compound  space group  case  method  remark  result
H-terminated Si(100)-(2×1) (one H per dimer atom)  -  band of the antisymmetric Hf-N stretch of N bonded to two C and Hf (mixed with the rock of CH3 bonded to C; skeletal bend at N bonded to two C and Hf; one mode per cell) at the reacting site after the step Si-H* + Hf(NEt2)4 → Si-Hf(NEt2)3* + HNEt2, 1.2 nm² per periodic cell  PBEsol  not checked against measurements; the product may have lower forms; rough, from few k-points  infrared intensity per cell, sum of the two in-plane polarizations 18 km/mol
molybdenum monophosphide  #187  N at a vacancy trap on the P sublattice, N at a site neighboring 6 Mo  PBEsol on rescaled r2SCAN geometries  not checked against measurements  interstitial N–vacancy binding energy without zero-point correction (positive = attractive) 3.63 eV; N–vacancy binding energy (relative to interstitial N, positive for attraction, with r2SCAN ZPE correction) 3.70 eV
3C-SiC crystal (F-43m) with 1.5×10²¹ beryllium atoms per cubic centimeter incorporated on 3.12% of its carbon sites  -  periodic impurity array (q = 0), undoped r2SCAN latt. params., site sym. -42m, w/o SOC  HSE06 on r2SCAN geometries  not checked against measurements; another form is close in energy, and other methods may prefer it; one dopant per cell can't show mixed charge states  free carriers per dopant in the host bands 0.00
hydroxylated monoclinic HfO2(-111), with 2.3 terminal OH and 2.3 bridging OH per nm²  -  reaction O-H* + NbCl5 → O-NbCl4* + HCl (first ligand exchange), A_cell = 1.31 nm²  HSE06-D3(BJ)//r2SCAN+rVV10  not checked against measurements; includes a rearrangement of the surface; other bonds change too  reactant E_ad (negative for exothermic adsorption) -3.33 eV
am-Ga2O3  -  Ga atom (bonded to 4 O; 3.12 Å from the defect) at an O vacancy (charge +2; the missing O was bonded to 3 Ga; nearest metals Ga at 2.1 Å, Ga at 2.2 Å, Ga at 3.0 Å, Ga at 3.1 Å and Ga at 3.3 Å)  r²SCAN  such values missed their lab check; a learned potential made the glass  nuclear quadrupole coupling constant C_Q of ⁷¹Ga -16.6 MHz; quadrupolar asymmetry parameter η_Q 0.81
reaction Si2H6* → 2 SiH3* on Ni-terminated δ-Ni2Si(100) (axes b < a < c) precovered with 5.7 Cl per nm²  -  slab cell with a surface area of 1.05 nm²  harmonic transition-state theory on rev-vdW-DF2  this method missed its lab check on clean surfaces' barriers; a lower path, on which other bonds change too, may exist  log10 of the backward rate constant in site⁻¹ s⁻¹ at 300 °C and unit coverages -6.2; log10 of the probability of reaction per impinging gas molecule at 300 °C, provided the layer does not block it -0.5
transformation of SiF3(OGa(OH)2(H2O)) into SiF4 and Ga(OH)3(H2O) by reaction with HF under aqueous conditions  -  1 M undissociated species in pure water, implicit solvent only  r2SCAN-D4/SMD//B3LYP-D4  checked against only a few measurements; the continuum hydrates HF too weakly  ΔG at 25 °C 5.5 kJ/mol
the reaction SiCl2F2* → SiClF2* + Cl* on Si/Ti-terminated Ti5Si3(0001)  -  -  r2SCAN+rVV10//rev-vdW-DF2  not checked against measurements; run without spin, with rev-vdW-DF2's change with spin added; the program warned about an electronic state  surface reaction energy ΔE, each adsorbate in its own cell -1.90 eV
single Co adatom on Cu(111) with Ni in a quarter of its top layer  -  -  transition-state theory on PBEsol with r2SCAN+rVV10's prefactor  not checked against measurements; the added element's arrangement is assumed  k_hop per path along the easiest direction (T = 25 °C) 240000 s⁻¹; k_hop per path along the easiest direction (T = 100 °C) 6.1e+06 s⁻¹; k_hop per path along the easiest direction (T = 250 °C) 2.4e+08 s⁻¹; k_hop per path along the easiest direction (T = 400 °C) 1.8e+09 s⁻¹
an extra Ir atom in amorphous SiO2 of low density  -  charge -1, Fermi level at mid-gap, mean over cells' lowest sites  r²SCAN  not checked against measurements; the glass is a bond-switching model  incorporation energy with respect to bulk Ir 5.81 eV; solution energy relative to an isolated Ir atom -1.29 eV
palladium  #225  [111] tensile deformation with full transverse and shear relaxation  r²SCAN  a lower, probably false magnetic state was set aside  deformation energy ΔE at 1% strain in tension 0.8 meV atom⁻¹; deformation energy ΔE at 2.5% strain in tension 4.6 meV atom⁻¹; deformation energy ΔE at 5% strain in tension 18.1 meV atom⁻¹; deformation energy ΔE at 7.5% strain in tension 39.8 meV atom⁻¹
adsorbate-free Ir(111)  -  band of the umbrella of CH3 bonded to C (2 modes per cell) at the reacting site after the step ZnEt* → Zn* + Et* (earlier: ZnEt2 dissociates at its bond to Et), 1.0 nm² per periodic cell  rev-vdW-DF2  such values missed their lab check in r2SCAN+rVV10; the product may have lower forms  mean harmonic wavenumber weighted by IR intensity 1335 cm^-1